Relaxed structures from a DFT study of these cases:
- an N vacancy with added 2 H near the interface of Al2O3 on Al0.25Ga0.75N(0001)
- an N vacancy near the interface of Al2O3 on Al0.25Ga0.75N(0001)

They can include metastable forms and reference structures, such as a clean host or a free molecule. Learned potentials proposed many of the starting structures, and made any amorphous part.

A periodic cell (Al71Ga56H6N74O79, charge +2, net moment 1 μB), relaxed in HSE06:
286
Lattice="11.4785 0 0 -0.4415 11.47 0 -0.3357 -0.4538 23.5157" pbc="T T T"
N 3.501 0.906 0.004
N 5.594 3.19 0.041
N 2.545 4 0.081
N 7.879 5.502 0.095
N 0.816 10.101 0.082
N 0.37 1.687 0.216
N 8.752 2.406 0.187
N 10.977 4.79 0.176
N 4.727 6.301 0.233
N 6.935 8.606 0.201
N 6.547 0.17 0.331
N 1.75 7.085 0.291
N 10.065 7.849 0.331
N 3.954 9.336 0.266
N 9.13 10.942 0.322
Al 5.186 1.458 0.731
Ga 2.192 2.189 0.723
Ga 7.378 3.727 0.716
Ga 10.497 2.999 0.798
Ga 4.325 4.474 0.768
Ga 1.258 5.258 0.822
Ga 9.595 6.015 0.844
Ga 6.56 6.774 0.797
Ga 2.579 10.634 0.767
Ga 10.967 11.343 0.821
Al 8.294 0.72 0.898
Al 3.498 7.582 0.868
Ga 0.374 8.358 0.865
Ga 8.686 9.108 0.899
Al 5.674 9.841 0.873
N 5.175 1.39 2.676
N 2.157 2.167 2.702
N 10.518 2.963 2.735
N 7.401 3.72 2.701
N 4.322 4.481 2.723
N 6.532 6.79 2.748
N 2.558 10.666 2.729
N 8.245 0.675 2.774
N 1.251 5.296 2.768
N 9.619 6.009 2.787
N 3.404 7.555 2.75
N 0.4 8.3 2.803
N 8.732 9.085 2.818
N 5.664 9.883 2.759
N 10.951 11.362 2.76
Al 6.506 0.173 3.343
Al 3.446 0.926 3.335
Ga 5.642 3.187 3.324
Ga 2.558 3.973 3.344
Ga 0.366 1.686 3.355
Ga 8.734 2.466 3.369
Ga 10.958 4.742 3.392
Ga 7.837 5.495 3.373
Ga 4.76 6.275 3.355
Al 1.688 7.039 3.384
Ga 10.074 7.803 3.393
Ga 6.96 8.571 3.41
Ga 3.875 9.359 3.352
Ga 0.813 10.106 3.396
Ga 9.166 10.88 3.401
N 6.52 0.157 5.249
N 3.401 0.882 5.266
N 0.298 1.699 5.312
N 8.773 2.457 5.326
N 5.646 3.193 5.285
N 2.547 3.97 5.295
N 7.81 5.518 5.327
N 4.796 6.29 5.315
N 1.664 7.02 5.282
N 10.036 7.817 5.345
N 3.842 9.364 5.308
N 0.825 10.105 5.345
N 10.926 4.688 5.35
N 6.986 8.538 5.363
N 9.17 10.816 5.355
Ga 8.286 0.659 5.927
Ga 5.186 1.411 5.885
Ga 2.074 2.193 5.893
Al 10.492 2.94 5.944
Ga 7.411 3.711 5.936
Ga 4.326 4.484 5.892
Ga 1.217 5.241 5.945
Ga 9.601 6.004 5.928
Al 6.53 6.78 5.916
Ga 3.431 7.554 5.911
Ga 0.346 8.306 5.94
Al 8.731 9.058 5.932
Ga 5.636 9.843 5.918
Al 2.549 10.601 5.899
Ga 11.388 -0.109 5.954
N 4.275 4.452 7.836
N 6.528 6.764 7.808
N 8.744 9.054 7.828
N 2.566 10.581 7.826
N -0.056 -0.095 7.918
N 8.28 0.672 7.889
N 5.149 1.407 7.867
N 2.02 2.227 7.879
N 10.48 2.877 7.857
N 7.421 3.658 7.897
N 1.24 5.204 7.923
N 9.608 5.976 7.875
N 3.43 7.585 7.868
N 0.348 8.29 7.897
N 5.582 9.84 7.873
Ga 3.353 0.925 8.297
Al 2.566 3.961 8.446
Ga 4.755 6.256 8.414
Ga 6.956 8.57 8.442
Ga 6.504 0.151 8.511
Al 0.297 1.653 8.506
Al 8.739 2.411 8.473
Ga 5.616 3.189 8.477
Ga 10.9 4.685 8.501
Ga 7.834 5.482 8.484
Ga 1.677 7.022 8.502
Ga 10.053 7.757 8.501
Al 3.856 9.334 8.455
Ga 0.815 10.06 8.537
Ga 9.187 10.836 8.478
H 3 1.051 10.149
N 4.762 6.196 10.338
N 8.776 2.414 10.37
N 5.577 3.153 10.42
N 2.65 3.946 10.355
N 7.802 5.473 10.444
N 6.925 8.623 10.382
N 3.849 9.33 10.351
N 9.229 10.795 10.42
N 6.519 0.13 10.466
N 0.266 1.617 10.456
N 10.873 4.649 10.48
N 1.693 6.978 10.481
N 10.06 7.708 10.452
N 0.914 10.007 10.517
Ga 7.388 3.648 10.944
Ga 1.222 5.162 10.888
Ga 8.329 0.611 11.043
Ga 2.002 2.252 10.97
Al 10.454 2.889 11.049
Al 4.384 4.479 11.01
Ga 6.485 6.8 10.972
Ga 3.5 7.496 10.981
Ga 8.73 9.034 11.004
Al 5.586 9.845 10.966
Ga -0.507 11.203 11.132
Ga 5.202 1.397 11.226
Ga 9.537 5.959 11.179
Ga 0.325 8.178 11.155
Al 2.595 10.353 11.265
H 8.384 0.543 12.588
O 1.168 4.894 12.721
O 5.203 9.853 12.675
O 1.927 2.288 12.81
O 7.331 3.292 12.778
O 4.762 4.749 12.758
O 6.515 7.257 12.751
O 3.827 7.46 12.804
O 8.986 8.817 12.824
O 10.468 2.927 12.89
O -0.348 10.48 12.895
O 4.64 2.082 12.95
O 9.033 6.03 13.041
O 0.186 7.692 13.024
O 2.493 10.723 13.02
H 6.809 -0.148 13.487
Al 0.652 3.408 13.621
Al 8.068 7.519 13.567
Al 8.805 2.865 13.745
Al 5.67 3.368 13.69
Al 5.261 8.326 13.707
Al 4.033 6.003 13.813
Al 0.862 6.251 13.808
Al 4.15 10.911 13.895
Al 10.47 8.978 13.96
O 6.218 0.301 14.105
Al 0.95 10.806 14.064
Al 3.161 2.302 14.181
O 8.775 1.293 14.586
O 2.437 6.093 14.643
O 6.951 8.554 14.725
O -0.226 5.161 14.757
Al 9.399 5.674 14.818
O 4.212 3.654 14.937
O 4.37 9.492 14.929
O 0.544 0.612 14.957
O 3.697 0.731 15.045
O 8.984 3.976 15.044
O 5.04 6.84 14.975
O 9.617 7.554 15
O 1.575 2.934 15.103
O 6.702 2.896 15.139
O 0.64 9.371 15.072
O 9.464 10.178 15.061
Al 10.244 0.423 15.191
Al 7.133 1.112 15.378
O 7.512 5.896 15.54
Al 7.995 9.558 15.781
Al 6.486 7.279 16.026
Al 7.485 4.18 16.171
Al 0.768 1.915 16.412
Al 2.484 6.467 16.36
O 7.316 11.04 16.358
O 10.448 1.503 16.565
Al -0.082 5.111 16.559
O 2.656 8.17 16.649
Al 4.098 9.126 16.591
Al 4.302 0.843 16.722
Al 4.33 3.938 16.679
O 0.764 6.651 16.717
Al 0.918 8.77 16.738
O 9.76 5.764 16.821
O 6.056 1.179 16.866
Al 9.559 7.538 16.964
O 7.933 8.226 16.96
O 0.259 3.57 17.324
O 5.943 4.454 17.287
O 3.195 5.19 17.33
O 5.334 8.004 17.268
O 10.694 8.841 17.317
O 3.844 2.405 17.42
O 3.93 10.676 17.439
O 8.545 3.756 17.63
O 1.592 1.082 17.714
Al 9.589 2.373 17.803
Al 7.146 0.254 17.865
O 1.501 9.657 18.322
O 8.518 1.103 18.496
Al 9.085 5.274 18.586
O 9.66 7.102 18.873
Al 1.574 -0.149 18.957
Al 5.076 7.611 18.98
Al 10.315 9.309 18.99
Al 5.952 4.606 19.107
O 5.934 10.737 19.102
Al 3.51 2.329 19.195
Al 0.353 3.433 19.218
O 10.756 4.901 19.25
O 8.708 10.082 19.237
O -0.603 11 19.177
O 10.608 2.146 19.253
O 2.197 3.588 19.313
Al 2.922 5.288 19.272
O 4.668 5.932 19.309
O 1.644 6.573 19.335
O 3.737 8.727 19.332
Al 4.12 10.549 19.314
O 3.422 0.518 19.473
Al 9.873 0.464 19.52
O 7.582 5.128 19.616
Al 1.923 8.366 19.555
O 4.997 3.21 19.674
Al -0.228 6.602 19.704
Al 7.142 9.632 19.745
O 6.507 8.05 19.83
O 0.076 8.421 19.982
O 1.612 -0.385 20.987
O 0.521 3.564 21.163
O 3.06 5.09 21.186
O 3.994 10.528 21.222
O 9.354 0.591 21.254
O 6.777 1.985 21.285
O 3.403 2.214 21.311
O 10.747 6.227 21.423
O 2.033 8.561 21.37
Al 5.34 2.895 21.535
O 8.981 3.78 21.484
O 5.84 4.734 21.487
O 7.256 9.714 21.51
Al 3.165 0.36 21.553
Al 7.632 5.08 21.571
O 8.018 6.874 21.629
O 4.837 7.572 21.614
O 10.033 9.217 21.646
Al 2.227 3.589 21.7
Al 0.48 9.53 21.655
Al 8.384 2.059 21.822
Al 10.615 4.441 21.823
Al 6.634 8.026 21.779
Al 4.488 5.836 21.892
Al 3.66 8.91 21.917
Al 9.632 7.473 22.023
Al 8.775 10.441 22.013
H 0.013 1.213 22.713
H 6.249 -0.308 22.824
H 1.403 6.66 22.788

A periodic cell (Al71Ga56H6N74O79, charge +1), relaxed in HSE06:
286
Lattice="11.4785 0 0 -0.4415 11.47 0 -0.3357 -0.4538 23.5157" pbc="T T T"
N 3.494 0.886 0.021
N 5.579 3.18 0.05
N 2.532 4 0.124
N 10.952 4.796 0.121
N 7.843 5.498 0.075
N 0.805 10.089 0.071
N 0.361 1.682 0.208
N 8.728 2.4 0.157
N 4.712 6.293 0.212
N 6.922 8.593 0.19
N 6.539 0.164 0.324
N 1.737 7.082 0.289
N 10.042 7.845 0.336
N 3.948 9.329 0.258
N 9.119 10.92 0.334
Al 5.178 1.459 0.727
Ga 2.187 2.18 0.725
Ga 7.353 3.72 0.683
Ga 10.481 3.007 0.751
Ga 4.321 4.467 0.766
Ga 1.223 5.256 0.806
Ga 9.573 6 0.81
Ga 6.54 6.765 0.782
Ga 2.569 10.624 0.761
Ga 10.96 11.339 0.808
Al 8.289 0.72 0.879
Al 3.488 7.574 0.853
Ga 0.358 8.352 0.857
Ga 8.667 9.094 0.902
Al 5.667 9.835 0.859
N 5.18 1.396 2.678
N 2.16 2.171 2.706
N 10.524 2.972 2.709
N 7.409 3.731 2.685
N 4.317 4.497 2.728
N 6.525 6.801 2.741
N 3.402 7.563 2.742
N 5.664 9.888 2.747
N 2.558 10.67 2.727
N 8.253 0.684 2.758
N 1.245 5.304 2.763
N 9.619 6.016 2.768
N 0.399 8.308 2.802
N 8.728 9.091 2.821
N 10.956 11.371 2.755
Al 6.517 0.179 3.32
Al 3.45 0.933 3.329
Ga 0.371 1.698 3.348
Ga 8.743 2.478 3.343
Ga 5.648 3.206 3.298
Ga 2.554 3.979 3.339
Ga 3.875 9.367 3.343
Ga 10.956 4.749 3.377
Ga 7.838 5.508 3.351
Ga 4.757 6.287 3.351
Al 1.687 7.045 3.378
Ga 10.074 7.808 3.38
Ga 6.957 8.579 3.403
Ga 0.815 10.116 3.395
Ga 9.172 10.89 3.387
N 6.552 0.168 5.22
N 3.426 0.901 5.261
N 0.326 1.721 5.316
N 8.798 2.478 5.308
N 5.664 3.239 5.257
N 2.554 3.977 5.301
N 10.941 4.709 5.343
N 7.825 5.554 5.308
N 4.801 6.319 5.317
N 1.677 7.035 5.284
N 10.047 7.842 5.336
N 3.852 9.388 5.302
N 0.839 10.128 5.349
N 9.191 10.838 5.346
N 6.997 8.565 5.36
Ga 5.229 1.445 5.823
Ga 8.309 0.681 5.909
Ga 2.105 2.197 5.921
Al 10.517 2.96 5.939
Ga 7.437 3.744 5.896
Ga 4.329 4.511 5.881
Ga 9.618 6.03 5.912
Al 6.54 6.809 5.904
Ga 3.44 7.586 5.917
Ga 0.357 8.327 5.932
Al 8.745 9.087 5.925
Ga 5.644 9.87 5.906
Al 2.565 10.628 5.904
Ga -0.076 -0.081 5.958
Ga 1.234 5.253 5.951
N 5.259 1.474 7.76
N 4.275 4.495 7.835
N 6.54 6.81 7.798
N 8.761 9.1 7.827
N 2.587 10.625 7.834
N -0.039 -0.052 7.925
N 8.316 0.707 7.875
N 2.09 2.208 7.94
N 10.523 2.905 7.853
N 7.469 3.717 7.853
N 1.271 5.215 7.941
N 9.637 6.017 7.857
N 3.443 7.636 7.883
N 0.364 8.319 7.888
N 5.591 9.884 7.868
Ga 3.507 0.954 8.305
Al 8.768 2.456 8.443
Ga 5.665 3.261 8.396
Ga 4.767 6.301 8.408
Ga 6.969 8.62 8.433
Ga 6.541 0.194 8.471
Al 0.337 1.685 8.548
Al 2.586 3.954 8.493
Ga 10.917 4.719 8.498
Ga 7.86 5.535 8.455
Ga 1.69 7.05 8.501
Ga 10.066 7.795 8.495
Al 3.866 9.391 8.478
Ga 0.818 10.098 8.53
Ga 9.212 10.882 8.493
H 4.003 1.023 9.962
N 8.763 2.479 10.328
N 5.632 3.312 10.339
N 4.763 6.271 10.335
N 2.647 3.908 10.422
N 7.818 5.552 10.408
N 10.046 7.751 10.445
N 6.925 8.702 10.37
N 3.825 9.456 10.395
N 9.219 10.871 10.444
N 6.499 0.201 10.452
N 0.236 1.685 10.497
N 10.873 4.701 10.471
N 1.699 7.018 10.48
N 0.813 10.012 10.504
Ga 7.425 3.745 10.907
Ga 1.229 5.192 10.893
Ga 5.283 1.573 10.989
Al 4.379 4.549 10.992
Ga 6.505 6.867 10.957
Ga 3.499 7.581 10.974
Ga 8.739 9.101 11.003
Al 5.598 9.915 11
Ga 8.321 0.691 11.052
Al 10.42 2.952 11.05
Ga 0.306 8.21 11.144
Ga -0.077 -0.188 11.203
H 2.616 0.78 11.249
Ga 1.918 2.27 11.214
Ga 9.538 6.01 11.177
Al 2.442 10.404 11.266
H 8.342 0.72 12.591
O 4.657 2.01 12.747
O 7.298 3.33 12.725
O 1.136 5.016 12.715
O 6.62 7.343 12.719
O 5.354 9.906 12.738
O 4.723 4.749 12.754
O 3.896 7.491 12.771
O 9.085 8.952 12.821
O 10.363 3.004 12.871
O 9.012 6.1 13.01
O 0.239 7.875 13.047
O -0.218 10.73 13.001
O 2.603 10.656 12.993
O 1.797 2.496 13.085
Al 5.665 3.357 13.62
Al 8.178 7.638 13.563
Al 0.429 3.643 13.728
Al 5.358 8.282 13.706
Al 8.716 2.841 13.76
Al 4.002 6.048 13.793
Al 0.839 6.383 13.799
Al 4.194 10.702 13.865
Al 3.282 2.154 13.988
Al 10.579 9.185 13.966
Al 1.127 11.134 14.25
O 8.686 1.264 14.622
O -0.361 5.322 14.587
O 2.422 6.167 14.641
O 5.53 0.433 14.796
O 4.168 3.472 14.839
Al 9.332 5.694 14.809
O 6.988 8.548 14.752
O 5.125 6.765 14.906
O 4.304 9.29 14.897
O 3.083 0.675 14.982
O 9.615 7.59 14.987
O 0.435 0.778 15.113
O 6.708 2.902 15.058
O 9.017 3.947 15.052
O 0.728 9.615 15.139
O 9.475 10.191 15.12
Al 10.158 0.444 15.286
Al 7.047 1.075 15.437
O 0.815 3.354 15.441
O 7.531 5.846 15.538
Al 8.011 9.536 15.849
Al 6.522 7.23 16.017
Al 7.498 4.132 16.185
Al 4.511 0.756 16.361
Al -0.118 4.742 16.361
Al 2.368 6.348 16.416
O 7.261 11.002 16.404
Al 0.533 1.931 16.589
Al 4.346 3.842 16.59
Al 4.043 9.022 16.583
O 2.526 8.098 16.726
O 10.29 1.299 16.795
O 9.755 5.681 16.815
O 0.737 6.173 16.826
Al 0.984 9.08 16.79
Al 9.651 7.462 16.922
O 6.153 1.333 17.027
O 7.993 8.162 16.978
O 3.805 2.253 17.14
O 5.925 4.399 17.223
O 5.319 7.928 17.23
O 3.26 5.098 17.276
O 10.797 8.774 17.315
O 3.953 10.662 17.297
O -0.214 3.418 17.586
O 8.483 3.708 17.673
Al 7.158 0.283 17.933
O 1.499 1.329 18.022
Al 9.597 2.391 17.977
O 1.559 9.795 18.366
Al 9.075 5.243 18.573
O 8.476 1.101 18.657
Al 3.257 2.231 18.826
O 9.721 7.094 18.861
Al 5.883 4.538 19.05
Al 5.066 7.576 18.955
Al 10.278 9.217 18.987
Al 1.518 -0.092 19.112
O 5.896 10.701 19.088
O 2.1 3.591 19.227
O 8.677 10.016 19.218
Al 4.079 10.566 19.223
O -0.638 10.926 19.194
Al 2.92 5.216 19.254
O 4.641 5.911 19.294
O 1.673 6.557 19.348
O 3.737 8.726 19.253
Al 0.269 3.356 19.36
O 3.393 0.519 19.474
O 10.538 2.062 19.5
O 4.781 3.189 19.53
O 10.634 4.838 19.52
Al 1.938 8.36 19.532
Al 9.835 0.389 19.574
O 7.517 5.117 19.579
Al -0.193 6.57 19.708
Al 7.103 9.606 19.735
O 6.489 8.015 19.816
O 0.11 8.422 19.96
O 1.583 -0.355 21.026
O 6.707 2.002 21.23
O 0.54 3.522 21.231
O 3.038 5.04 21.179
O 3.976 10.521 21.191
O 9.278 0.522 21.298
O 2.043 8.578 21.348
O 3.401 2.199 21.43
Al 5.219 2.854 21.422
O 5.782 4.676 21.429
O 8.924 3.767 21.484
Al 7.58 5.042 21.519
O 10.81 6.288 21.47
O 7.229 9.672 21.504
Al 3.179 0.37 21.553
O 8.012 6.839 21.611
O 4.815 7.553 21.599
O 10.018 9.193 21.629
Al 0.471 9.512 21.636
Al 10.583 4.465 21.717
Al 8.325 2.037 21.776
Al 2.236 3.553 21.755
Al 6.619 7.988 21.76
Al 4.461 5.809 21.861
Al 3.663 8.916 21.908
Al 9.62 7.457 22.025
Al 8.742 10.39 22.03
H 0.02 1.207 22.704
H 6.233 -0.31 22.816
H 1.371 6.654 22.786

A periodic cell (Al71Ga56H6N74O79, net moment 1 μB), relaxed in HSE06:
286
Lattice="11.4785 0 0 -0.4415 11.47 0 -0.3357 -0.4538 23.5157" pbc="T T T"
N 3.491 0.889 0.011
N 5.576 3.184 0.037
N 8.725 2.403 0.15
N 2.528 4.003 0.116
N 10.95 4.801 0.113
N 7.842 5.501 0.068
N 0.8 10.094 0.06
N 0.357 1.686 0.195
N 4.712 6.296 0.196
N 6.922 8.596 0.182
N 3.946 9.333 0.248
N 6.537 0.167 0.312
N 1.736 7.085 0.277
N 10.04 7.848 0.328
N 9.113 10.923 0.323
Al 5.175 1.461 0.718
Ga 2.183 2.183 0.717
Ga 10.478 3.011 0.744
Ga 7.351 3.723 0.68
Ga 4.319 4.471 0.756
Ga 1.221 5.259 0.8
Ga 9.572 6.004 0.806
Ga 6.537 6.767 0.776
Al 3.488 7.576 0.84
Ga 0.356 8.353 0.847
Ga 2.566 10.627 0.751
Ga 10.955 11.343 0.798
Al 8.286 0.723 0.873
Ga 8.666 9.096 0.897
Al 5.666 9.838 0.85
N 8.252 0.683 2.749
N 5.178 1.393 2.662
N 2.157 2.17 2.692
N 10.52 2.972 2.698
N 7.404 3.728 2.675
N 4.317 4.493 2.714
N 6.525 6.797 2.732
N 3.402 7.556 2.727
N 5.667 9.886 2.733
N 2.556 10.666 2.712
N 10.953 11.371 2.739
N 1.243 5.303 2.754
N 9.616 6.013 2.761
N 0.398 8.304 2.788
N 8.729 9.089 2.812
Al 6.514 0.176 3.315
Al 3.448 0.93 3.318
Ga 0.368 1.697 3.34
Ga 8.74 2.478 3.341
Ga 5.644 3.2 3.297
Ga 2.554 3.978 3.334
Ga 4.756 6.281 3.348
Ga 3.877 9.361 3.329
Ga 10.955 4.747 3.375
Ga 7.836 5.502 3.351
Al 1.687 7.043 3.371
Ga 10.074 7.805 3.377
Ga 6.958 8.575 3.398
Ga 0.811 10.114 3.381
Ga 9.171 10.888 3.383
N 6.55 0.16 5.208
N 3.42 0.892 5.236
N 5.659 3.223 5.249
N 0.321 1.717 5.298
N 8.793 2.476 5.3
N 2.555 3.975 5.287
N 10.94 4.705 5.336
N 7.823 5.54 5.305
N 4.804 6.304 5.309
N 1.677 7.031 5.274
N 10.049 7.833 5.329
N 7.001 8.552 5.349
N 3.859 9.373 5.276
N 0.834 10.121 5.324
N 9.193 10.831 5.335
Ga 5.218 1.428 5.832
Ga 8.309 0.675 5.903
Ga 2.104 2.191 5.914
Al 10.515 2.955 5.934
Ga 7.424 3.73 5.908
Ga 4.331 4.494 5.89
Ga 1.236 5.248 5.948
Ga 9.615 6.022 5.915
Al 6.541 6.797 5.904
Ga 3.445 7.576 5.91
Ga 0.36 8.325 5.932
Al 8.748 9.079 5.921
Ga 5.647 9.86 5.899
Al 2.566 10.613 5.88
Ga -0.071 -0.086 5.952
N 5.239 1.436 7.756
N 10.516 2.904 7.843
N 4.28 4.468 7.839
N 6.545 6.791 7.792
N 8.769 9.09 7.818
N 5.604 9.863 7.848
N 2.589 10.575 7.77
N -0.026 -0.055 7.913
N 8.328 0.699 7.856
N 2.077 2.211 7.9
N 7.447 3.693 7.862
N 1.271 5.215 7.93
N 9.63 6.009 7.859
N 3.455 7.613 7.867
N 0.368 8.318 7.886
Ga 3.467 0.909 8.333
Al 8.764 2.446 8.441
Ga 5.641 3.198 8.439
Ga 4.772 6.277 8.411
Ga 6.978 8.602 8.429
Ga 6.548 0.181 8.469
Al 0.342 1.689 8.538
Al 2.582 3.942 8.488
Ga 10.919 4.715 8.494
Ga 7.853 5.509 8.464
Ga 1.699 7.05 8.497
Ga 10.075 7.789 8.498
Al 3.876 9.374 8.461
Ga 0.849 10.101 8.529
Ga 9.225 10.876 8.483
H 3.834 0.779 9.909
N 8.767 2.475 10.323
N 4.773 6.237 10.331
N 6.59 0.154 10.416
N 5.578 3.178 10.384
N 2.631 3.933 10.416
N 7.812 5.506 10.416
N 10.084 7.756 10.449
N 6.957 8.661 10.364
N 3.871 9.419 10.372
N 9.27 10.858 10.428
N 0.235 1.705 10.487
N 10.877 4.707 10.463
N 1.711 7.036 10.472
N 0.915 10.073 10.507
Ga 7.379 3.683 10.911
Ga 1.229 5.218 10.886
Ga 8.357 0.673 11.031
Al 10.418 2.962 11.041
Al 4.382 4.505 10.994
Ga 6.511 6.837 10.96
Ga 3.52 7.573 10.971
Ga 8.763 9.097 10.989
Al 5.634 9.899 10.973
Ga 5.195 1.376 11.123
Ga 0.359 8.265 11.138
Ga -0.027 -0.172 11.18
Ga 1.912 2.305 11.222
Ga 9.54 6.005 11.167
Al 2.595 10.544 11.244
H 2.665 0.912 11.389
H 8.422 0.735 12.572
O 4.743 4.787 12.74
O 1.109 5.075 12.712
O 6.629 7.32 12.723
O 5.394 9.861 12.719
O 7.303 3.353 12.752
O 3.889 7.465 12.777
O 9.086 8.97 12.817
O 4.643 2.122 12.892
O 10.361 3.038 12.867
O 9.025 6.115 13.008
O 2.605 10.675 13.026
O -0.214 10.763 12.992
O 1.775 2.585 13.102
O 0.241 7.926 13.05
Al 5.66 3.424 13.64
Al 8.184 7.652 13.554
Al 8.731 2.862 13.745
Al 0.42 3.692 13.728
Al 5.352 8.251 13.691
Al 3.981 6.021 13.819
Al 0.823 6.43 13.799
Al 4.237 10.689 13.807
Al 10.587 9.241 13.937
Al 3.251 2.276 14.04
Al 1.142 11.185 14.24
O 8.657 1.296 14.626
O -0.368 5.358 14.603
O 2.392 6.2 14.662
O 6.985 8.547 14.748
O 5.51 0.414 14.798
Al 9.319 5.707 14.807
O 4.106 3.661 14.872
O 5.114 6.762 14.916
O 4.308 9.289 14.872
O 3.032 0.796 15.031
O 9.597 7.597 14.995
O 0.405 0.812 15.089
O 6.647 2.935 15.1
O 9.002 3.959 15.055
O 0.729 9.673 15.147
O 9.466 10.211 15.106
Al 10.135 0.466 15.275
Al 7.012 1.098 15.429
O 0.797 3.386 15.448
O 7.523 5.856 15.548
Al 8.004 9.546 15.835
Al 6.512 7.241 16.013
Al 7.483 4.148 16.197
Al 4.472 0.778 16.34
Al -0.132 4.758 16.369
Al 2.341 6.373 16.432
O 7.255 11.014 16.393
Al 0.523 1.944 16.571
Al 4.342 3.907 16.617
Al 4.033 9.037 16.554
O 2.508 8.124 16.729
O 10.279 1.306 16.794
O 9.741 5.695 16.829
Al 0.977 9.124 16.787
O 0.722 6.176 16.874
Al 9.641 7.48 16.913
O 6.126 1.331 17.024
O 7.985 8.185 16.983
O 3.812 2.303 17.143
O 5.305 7.947 17.225
O 5.922 4.446 17.259
O 3.25 5.15 17.32
O 10.794 8.789 17.312
O 3.926 10.674 17.281
O -0.233 3.426 17.588
O 8.472 3.718 17.68
Al 7.145 0.288 17.917
O 1.487 1.347 18.012
Al 9.586 2.399 17.973
O 1.554 9.819 18.372
Al 9.07 5.256 18.574
O 8.462 1.107 18.651
Al 3.261 2.253 18.823
O 9.718 7.118 18.869
Al 5.056 7.592 18.948
Al 10.267 9.221 18.984
Al 1.505 -0.069 19.108
Al 5.881 4.561 19.081
O 5.882 10.705 19.073
O 2.094 3.604 19.23
O 8.669 10.027 19.22
Al 4.063 10.579 19.2
O -0.649 10.935 19.19
Al 2.91 5.237 19.256
O 4.636 5.934 19.329
O 3.728 8.74 19.256
Al 0.261 3.36 19.354
O 1.669 6.576 19.364
O 3.385 0.538 19.465
O 10.525 2.069 19.5
O 4.778 3.204 19.542
O 10.629 4.85 19.524
Al 1.932 8.379 19.529
Al 9.822 0.395 19.565
O 7.522 5.133 19.59
Al -0.195 6.584 19.703
Al 7.09 9.615 19.724
O 6.483 8.022 19.808
O 0.107 8.44 19.96
O 1.573 -0.337 21.02
O 6.706 2.009 21.224
O 0.534 3.524 21.227
O 3.028 5.05 21.181
O 3.97 10.537 21.181
O 9.27 0.528 21.292
O 2.039 8.597 21.345
O 3.395 2.206 21.428
Al 5.217 2.858 21.424
O 5.784 4.685 21.42
Al 3.174 0.38 21.545
O 8.923 3.773 21.482
Al 7.582 5.051 21.523
O 10.81 6.299 21.466
O 7.215 9.683 21.495
O 8.009 6.85 21.608
O 4.813 7.568 21.597
O 10.008 9.201 21.622
Al 0.464 9.525 21.627
Al 2.23 3.559 21.747
Al 10.581 4.474 21.708
Al 8.323 2.044 21.771
Al 4.46 5.821 21.842
Al 6.615 7.997 21.753
Al 3.661 8.931 21.898
Al 9.618 7.465 22.019
Al 8.731 10.396 22.021
H 0.016 1.213 22.692
H 6.232 -0.307 22.803
H 1.369 6.653 22.774
